DFT results

When ZnZr(PO$_4$)$_2$ (I-4m2, tetragonal) is calculated with PBE0, the atomic volume is 10 Å3/atom.